Simulation summary

HSE06 hybrid DFT gives CsMoO3(OH) in P2_1/c a theoretical band gap of 5.92 eV.
r2SCAN meta-GGA gives NbMoAs2S4 in R3m (remark: the magnetic order is undecided) a net magnetic moment of 0.00 μB per atom.
r2SCAN+D4 gives the (001) surface of AcOBr in P4/nmm an ionization potential of 7.18 eV.
r2SCAN gives MoS2, doped with 10^17 cm⁻³ Nb, grown at 700 °C with anion share 0 a log10 of the holes per cm³ of 16.86, an acceptor level of 0.0980 eV and a supersaturation of -0.852 eV.
r2SCAN meta-GGA gives NdRh2In7 in I4/mmm a formation energy of -0.50 eV per atom.
PBEsol rigid separation gives TiN/2.1-nm HfO2/0.5-nm SiO2 with 1 cap-plane Ta, 3 oxygen-plane N and 4 contact-plane Hf atoms a work of separation of 6.52 J/m².
r2SCAN+rVV10 predicts that MgCdCl4 in P2/m has a volume of 23.5 Å³ per atom.
DFT (PBEsol) predicts that KBi2CuS4 in Cmc2_1 has a density of 5.64 g/cm³.
r2SCAN+D4 gives CdClF in P4/nmm a density of 5.53 g/cm³.
DFT (PBEsol) predicts that Ca on 2-plane MgS on InP(110) has a work of separation of 1.15 J/m².
r2SCAN meta-GGA gives YRhP in P2_13 a volume of 19.0 Å³ per atom.
r2SCAN+rVV10 predicts that CaCoN in P4_2/mmc has a volume of 14.7 Å³ per atom.